DFT results

tetragonal TaCr₇ (space group I4/mmm), pressurized to 6 GPa by DFT (PBEsol) -> elastic constant C33 510.7 GPa, elastic constant C44 95.00 GPa, Poisson's ratio (Hill average) 0.318, longitudinal speed of sound in a polycrystal 6.822 km/s, transverse speed of sound in a polycrystal 3.524 km/s, elastic Debye temperature 517.0 K